DFT results

Compound	Case	Method	Remark	Hf 4f CLS vs. the average BE in the defect-free m-HfO2 interior [eV]	Initial-state part of the Hf 4f XPS chemical shift, measured from the mean line position within the monoclinic HfO2 with the defect absent [eV]	Final-state relaxation contribution to the Hf 4f BE shift relative to the average for atoms inside pristine monoclinic HfO2 [eV]
(001)-oriented monoclinic HfO2 on amorphous SiO2	Hf atom (bonded to 5 O at 1.90 to 2.19 Å; 2.1 Å from the defect's centre; 1.7 Å into the monoclinic HfO2 from the interface) at an O vacancy (charge 0; 3.5 Å into the monoclinic HfO2 from the interface) in a stack	PBEsol ΔSCF on HSE06 geometries	atoms' shifts narrowly missed their lab check; one small model of the interface; the frozen core made Hf's shifts 21% too large in test molecules	-0.95	-0.73	-0.22